Computed values

When site-exchange disorder in RuAl (Pm$\bar{3}$m) (LRO parameter η = 0.75 (η = 1 perfectly ordered, η = 0 random), spins initialized parallel) is calculated with LDA on PBEsol geometries, the mean size of an atom's magnetic moment is 0.02 μB and the largest size of an atom's magnetic moment is 1.10 μB.